Calculated properties

MnFe<sub>4</sub>Zn (P-3m1, No. 164) by r2SCAN with spin–orbit coupling → orbital moments (spins along c, Mn) 0.002 μB, orbital moments (spins along c, Zn) -0.002 μB, orbital moments (spins along a, Mn) 0.003 μB, orbital moments (spins along a, Zn) -0.003 μB
Ni<sub>3</sub>Rh<sub>3</sub>Ir<sub>2</sub> (C2/m, No. 12) by r2SCAN with spin–orbit coupling → orbital moments (spins along [1 0 0.72], Ir) -0.010 μB, orbital moments (spins along b, Ir) 0.012 μB
KGdSe2 (R-3m) by r2SCAN with spin–orbit coupling → orbital moments (spins along [1 2 −4], Gd) 0.020 μB, orbital moments (spins along [0.50 1 0.01], Gd) 0.018 μB
CrSn2F6 (C2/c) by r2SCAN with spin–orbit coupling → orbital moments (spins along [−0.84 0 1], Cr) -0.027 μB
CoNi2 (P21/m) by r2SCAN with spin–orbit coupling → orbital moments (spins along [1 0 0.06], Co) 0.085 μB, orbital moments (spins along [−0.11 0 1], Co) 0.085 μB
KMnInI4 (P21/m) by r2SCAN with spin–orbit coupling → orbital moments (spins along b, Mn) 0.035 μB, orbital moments (spins along [1 0 0.57], Mn) 0.027 μB
YCoGeH (P4/nmm) by r2SCAN with spin–orbit coupling → orbital moments (spins along c, Co) 0.052 μB, orbital moments (spins along a, Co) 0.051 μB
Rh<sub>2</sub>Pt<sub>8</sub>Zn (C2/m, No. 12) by r2SCAN with spin–orbit coupling → orbital moments (spins along b, Rh) 0.007 μB, orbital moments (spins along [0.17 0 1], Rh) 0.006 μB
Zr<sub>3</sub>Cr<sub>2</sub>Mn<sub>7</sub> (R-3m, No. 166) by r2SCAN with spin–orbit coupling → orbital moments (spins along c, Cr) -0.018 μB, orbital moments (spins along a, Cr) -0.017 μB
VCrGe (Pnma, No. 62) by r2SCAN with spin–orbit coupling → orbital moments (spins along a, Cr) -0.008 μB, orbital moments (spins along b, Cr) -0.011 μB
CrCo<sub>3</sub>Ni<sub>4</sub> (I4/mmm, No. 139) by r2SCAN with spin–orbit coupling → orbital moments (spins along c, Cr) -0.001 μB, orbital moments (spins along a, Cr) 0.004 μB
CrGe (P213) by r2SCAN with spin–orbit coupling → orbital moments (spins along c, Cr) -0.011 μB, orbital moments (spins along b, Cr) -0.011 μB
Sc3TiCo8 (R3m) by r2SCAN with spin–orbit coupling → orbital moments (spins along c, Ti) -0.033 μB, orbital moments (spins along a, Ti) -0.033 μB
Ti<sub>5</sub>CrRu<sub>4</sub> (P4/mmm, No. 123) by r2SCAN with spin–orbit coupling → orbital moments (spins along c, Cr) -0.010 μB, orbital moments (spins along a, Cr) -0.008 μB
VBr2Cl (Cmcm) by r2SCAN with spin–orbit coupling → orbital moments (spins along a, V) -0.031 μB
NiPt<sub>5</sub> (P-62m, No. 189) by r2SCAN with spin–orbit coupling → orbital moments (spins along c, Ni) 0.006 μB, orbital moments (spins along a, Ni) 0.022 μB
Ti<sub>6</sub>Fe<sub>5</sub>Co (Cmmm, No. 65) by r2SCAN with spin–orbit coupling → orbital moments (spins along c, Co) 0.040 μB, orbital moments (spins along b, Co) 0.040 μB
Hg2Ru2O7 (Fd-3m) by r2SCAN with spin–orbit coupling → orbital moments (spins along c, Ru) -0.011 μB, orbital moments (spins along [110], Ru) -0.009 μB
VCrP<sub>2</sub> (Pmc2<sub>1</sub>, No. 26) by r2SCAN with spin–orbit coupling → orbital moments (spins along c, Cr) -0.010 μB, orbital moments (spins along a, Cr) -0.010 μB
Mo<sub>8</sub>Mn (I4/mmm, No. 139) by r2SCAN with spin–orbit coupling → orbital moments (spins along c, Mn) 0.029 μB, orbital moments (spins along a, Mn) 0.026 μB
BiCrSnO<sub>6</sub> (P4<sub>2</sub>nm, No. 102) by r2SCAN with spin–orbit coupling → orbital moments (spins along c, Cr) -0.028 μB
SrMnRhP<sub>2</sub> (I-4m2, No. 119) by r2SCAN with spin–orbit coupling → orbital moments (spins along [1 0 −4], Mn) -0.001 μB, orbital moments (spins along [1 0 −4], P) -0.002 μB, orbital moments (spins along b, Mn) 0.022 μB, orbital moments (spins along b, P) 0.003 μB
MnRuZn<sub>2</sub> (P4/mmm, No. 123) by r2SCAN with spin–orbit coupling → orbital moments (spins along c, Mn) 0.022 μB, orbital moments (spins along c, Ru) 0.024 μB, orbital moments (spins along a, Mn) 0.015 μB, orbital moments (spins along a, Ru) 0.030 μB
CuZnRuO<sub>4</sub> (Imma, No. 74) by r2SCAN with spin–orbit coupling → orbital moments (spins along [0.52 0 1], Cu) 0.070 μB, orbital moments (spins along [0.52 0 1], Ru) 0.037 μB, orbital moments (spins along b, Ru) 0.030 μB
Nb<sub>3</sub>Fe<sub>8</sub>Sn (P3m1, No. 156) by r2SCAN with spin–orbit coupling → orbital moments (spins along a, Sn) 0.005 μB
MnHfBr<sub>6</sub> (P-31c, No. 163) by r2SCAN with spin–orbit coupling → orbital moments (spins along c, Mn) 0.014 μB, orbital moments (spins along [1 −1 0], Mn) 0.012 μB
LaNiRhSi<sub>2</sub> (I-4m2, No. 119) by r2SCAN with spin–orbit coupling → orbital moments (spins along a, Rh) 0.010 μB, orbital moments (spins along a, Si) 0.002 μB
RbBaCrH<sub>6</sub> (F-43m, No. 216) by r2SCAN with spin–orbit coupling → orbital moments (spins along c, Cr) -0.017 μB, orbital moments (spins along a, Cr) -0.017 μB
Co<sub>3</sub>Ni<sub>4</sub>Ir (C2/m, No. 12) by r2SCAN with spin–orbit coupling → orbital moments (spins along [203], Ir) 0.049 μB, orbital moments (spins along [−0.04 0 1], Ir) 0.085 μB
1T-chromium disulfide by r2SCAN with spin–orbit coupling → orbital moments (spins along c, Cr) -0.023 μB, orbital moments (spins along c, S) 0.002 μB, orbital moments (spins along a, Cr) -0.019 μB, orbital moments (spins along a, S) 0.002 μB
CoRhIrPt (P4mm) by r2SCAN with spin–orbit coupling → orbital moments (spins along c, Rh) 0.025 μB, orbital moments (spins along c, Ir) 0.015 μB, orbital moments (spins along c, Pt) 0.068 μB, orbital moments (spins along a, Co) 0.088 μB, orbital moments (spins along a, Rh) 0.010 μB
Sc<sub>2</sub>MnSi (Amm2, No. 38) by r2SCAN with spin–orbit coupling → orbital moments (spins along b, Mn) 0.012 μB, orbital moments (spins along a, Mn) 0.013 μB